Computed values

Ca3Hf3TaN8 (R-3m, #166)
functional: r²SCAN
mean atomic volume: 13.5 Å³ per atom

Ca2YSnN (P4/mmm, #123)
functional: r²SCAN
formation energy per atom: -1.18 eV atom⁻¹

SrMg11Ag (C2/m, #12)
functional: r²SCAN
Fermi-level density of states: 0.48 per eV per atom

Ca2Ga3Si (Cm, #8)
functional: r²SCAN
avg. Bader charge (Ca): 1.33 e
avg. Bader charge (Ga): -0.54 e
avg. Bader charge (Si): -1.02 e

BaY3Ru (P6_3/mmc, #194)
functional: r²SCAN
ruthenium electric field gradient (Vzz): -7.72 ×10²¹ V/m²
EFG asymmetry (Ru): 0.00
Ru quadrupolar coupling magnitude: 85.8 MHz
highest nuclear quadrupole resonance frequency of ruthenium: 25.8 MHz

Hf4GeAs (P4/mcc, #124)
functional: r²SCAN
Hf 5d projected DOS at the Fermi level (states/eV per Hf atom): 0.42
Ge 4s projected DOS at the Fermi level (states/eV per Ge atom): 0.005
Ge 4p projected DOS at the Fermi level (states/eV per Ge atom): 0.072
As 4s projected DOS at the Fermi level (states/eV per As atom): 0.007
As 4p projected DOS at the Fermi level (states/eV per As atom): 0.083

Ta6Mn5Co (Immm, #71)
functional: r²SCAN with spin–orbit coupling
Co orbital moment for magnetization along the b axis: 0.089 Bohr magnetons
orbital magnetic moment of cobalt with spins along c: 0.090 Bohr magnetons

LaZn2 (Imma, #74)
functional: r²SCAN
reflectance dip wavelength: 660 nm
reflectance R(λ_dip): 58 %